r2SCAN gives InLiCs2Cl6 (R-3m) a hole mass (harmonic mean over directions) of 1.721 m_e. PBE gives ZrMoO5 (Pm) (-2% biaxial strain in the (010) plane) a hole mass (harmonic mean over directions) of 1.891 m_e. PBE gives Pb2ScTaO6 (P4/mmm) (at 8 GPa) (remark: doubtful) a hole mass (harmonic mean over directions) of 0.485 m_e. r2SCAN+rVV10 gives SnHfPb2O6 (P4/mmm) (constrained to the Pb2TiSnO6 lattice) a hole mass (harmonic mean over directions) of 0.490 m_e. PBE predicts that AlGa2P2Sb (I-4m2) has a hole mass (harmonic mean over directions) of 0.147 m_e. PBE gives rhombohedral NbKO3 (R3m) (remark: doubtful) a hole mass (harmonic mean over directions) of 1.747 m_e. LDA+SOC gives WSSe (P-6m2) (-2% biaxial strain in the (0001) plane) a hole mass (harmonic mean over directions) of 0.592 m_e. PBE predicts that wurtzite AlSb (P63mc) (+1% biaxial strain in the (11-20) plane, other dimensions held) has a hole mass (harmonic mean over directions) of 0.183 m_e, an energy relative to the unstrained cell of 2.164 meV/atom and a mean in-plane stress, positive in tension of 1.160 GPa. As measured, unstrained AlSb (F-43m) has a hole mass of 0.39 m_e. WC predicts that a 2D slab of MoSe2 (+2.25% equibiaxial in-plane strain) has a hole mass (harmonic mean over directions) of 2.341 m_e. r2SCAN predicts that HfTi2O6 (C222) (remark: doubtful) has a hole mass (harmonic mean over directions) of 1.797 m_e. optB88-vdW predicts that GeBi3SbSe7 (P3m1) (remark: doubtful: the gap is so narrow that the bands may be inverted) has a hole mass (harmonic mean over directions) of 0.155 m_e. PBE predicts that ordered In0.5Sc0.5N (C2/m) (remark: doubtful) has a hole mass (harmonic mean over directions) of 0.629 m_e. RPBE predicts that TiMg2GeO6 (R3) has a hole mass (harmonic mean over directions) of 1.751 m_e. PBEsol gives Y2NClI2 (P-4m2) a hole mass (harmonic mean over directions) of 0.412 m_e. PBEsol predicts that SnTiPb2O6 (I4mm) (biaxial ε_∥ = +0.8%, (001) plane) has a hole mass (harmonic mean over directions) of 0.636 m_e, an energy relative to the unstrained cell of 1.208 meV/atom and a mean in-plane stress, positive in tension of 2.073 GPa. PW91 gives a 2D slab of ordered MoSe1.75S0.25 a hole mass (harmonic mean over directions) of 0.656 m_e. revTPSS gives SiAs2O7 (P63/m) a hole mass (harmonic mean over directions) of 2.901 m_e. LDA gives Al2BiLuO6 (P4/mmm) (remark: doubtful) a hole mass (harmonic mean over directions) of 1.020 m_e. PBEsol gives ordered Sc0.5Al0.5N (P-6m2) a hole mass (harmonic mean over directions) of 0.383 m_e. PBE predicts that ScInSiGeO7 (P1) has a hole mass (harmonic mean over directions) of 2.141 m_e. r2SCAN predicts that MnSe (R-3m) (biaxial ε_∥ = +2%, (11-20) plane) has a hole mass (harmonic mean over directions) of 0.313 m_e, a highest zone-centre vibration of the computed cell of 193.4 cm⁻¹, a largest spin moment on one atom of 4.394 μB, an energy relative to the unstrained cell of 6.799 meV/atom and a mean in-plane stress, positive in tension of 2.668 GPa. r2SCAN gives ordered Sn0.2Si0.8C (I-4m2) a hole mass (harmonic mean over directions) of 0.516 m_e, a shear modulus (Hill average) of 167.5 GPa, a Young's modulus (Hill average) of 395.4 GPa, an elastic constant C11 of 469.1 GPa and an elastic constant C12 of 24.14 GPa. PBEsol gives BiSbS3 (C2) a hole mass (harmonic mean over directions) of 0.623 m_e. revTPSS gives Bi2YO4Cl (P4/mmm) (+1.5% strain applied along the [001] axis) a hole mass (harmonic mean over directions) of 0.948 m_e, an energy relative to the unstrained cell of 0.751 meV/atom and a uniaxial stress, positive in tension of 1.165 GPa.